Within DFT (r2SCAN), the (001) surface of In-Sn compound InSn (#59) (6.7-Å-thick slab) is found to have a mean nearest-neighbour distance of 3.151 Å, a height difference between the highest and lowest nuclei in the film of 4.545 Å and a shortest interatomic distance d$_{min}$ of 3.151 Å.
Ru2Ir2Co (Immm) was studied in PET-OMat-S (machine-learned potential), where its volume per atom equals 13.5 Å3/atom.
Nb replacing Zr (Nb$_{\mathrm{Zr}}$) in Zr-Ti-Ir-In compound Zr$_2$TiIr$_2$In$_3$ (#38) (1 of 6 replaced) was studied in DFT (r2SCAN), where its substitution energy E$_{sub}$ equals 1.21 eV.
Within DFT-PBEsol, a neutral Ir-on-Al antisite defect (Ir$_{\mathrm{Al}}$) in Mo-Ir-Pt-Al compound Mo$_3$IrPtAl$_3$ (#146) (calculated in a cell of 32 atoms) is found to have an electronic DOS in a window of about ±0.4 eV centered on the Fermi energy of 0.803 states/eV per atom.
The (001) surface of MgIr2O6 (P42/mnm) (9.3 Å film) was studied in hybrid DFT (HSE06), where its electron work function equals 6.36 eV.
Within PET-OMAD-S (machine-learned potential), neutral H at an interstitial site (H$_{\mathrm{i}}$) in Zr-Pt-Ga compound Zr$_2$PtGa$_2$ (#127) (supercell size: 30 atoms, reference: pure elements) is found to have a defect formation enthalpy ΔH$_f$ of -0.55 eV.
Within DFT (r2SCAN), the (11$\bar{2}$0) surface of Mg$_2$CdHgSe$_4$ (magnesium cadmium mercury selenide) (#156) (10.7-Å-thick slab) is found to have a γ$_{surf}$ of 0.36 J/m^2.
Within DFT (r2SCAN), Pb replacing Bi (Pb$_{\mathrm{Bi}}$) in Cs$_2$LiBiCl$_6$ (cesium lithium bismuth chloride) (#225) (1 of 4 replaced) is found to have a substitution energy E$_{sub}$ of 0.89 eV.
Within DFT-PBEsol, the (11$\bar{2}$0) surface of HfTi$_2$C$_2$ (hafnium titanium carbide) (#166) (9.4-Å-thick slab) is found to have an electron work function of 3.30 eV.
Within HISS, Ca$_2$MoO$_5$ (calcium molybdenum oxide) (#5) is found to have a calculated largest energy gap near the Fermi level of 5.326 eV and a calculated energy of the lowest unoccupied state relative to the highest occupied state of 5.326 eV.
The (10$\bar{1}$1) surface of Sc$_4$S (scandium sulfide) (#166) (5.8-Å-thick slab) was studied in r²SCAN+rVV10 (remark: doubtful: the cells may differ in a second way, such as a distortion that only some of them made, so their differences needn't come from the stated change), where its electron work function equals 3.48 eV.
A neutral Pd-on-Mo antisite in Hf2MoPd (Fm-3m) (32-atom cell, from the pure elements) was studied in DFT (r2SCAN) (remark: doubtful), where its defect formation enthalpy ΔH$_f$ equals -0.93 eV.